GGA-PBEsol predicts that rhombohedral YRu2NiGa4 (R-3m, rhombohedral) has a C33 of 155.5 GPa, a C44 of 62.05 GPa, a Hill-averaged Poisson ratio of 0.314, a longitudinal wave velocity of the polycrystalline aggregate of 4.951 km/s, a vt (polycrystal) of 2.578 km/s and a Debye temperature from elastic constants of 344.1 K.